Compound & Functional & Remark & Thermochemical threshold energy at 0 K [eV] \\
\hline
the gas-phase dissociative electron attachment e⁻ + Hf(CF3)(NMe2)3 → Hf(CF3)(NMe2)2⁻ + NMe2 & B2GP-PLYP-D3(BJ)//ωB97X-D3(BJ) & not checked against measurements & 3.96 \\
process MoCl$_{5}$(NiPr$_{2}$)(g) + e⁻ → MoCl$_{4}$(NiPr$_{2}$)(g) + Cl⁺(g) + 2e⁻ & PBE0-D3(BJ)//ωB97X-D3(BJ) & not checked against measurements & 14.01 \\